At the rev-vdW-DF2 level, Zn(C2H5)2 on Pt(111) (remark: some starts fell apart, so it may be short-lived) shows a shortest Zn-Pt distance (adsorbate Zn, surface Pt) of 2.50 Å, a longest Zn-C bond length in the adsorbate of 2.07 Å and an intramolecular C–C bond length of the adsorbed species of 1.51 Å.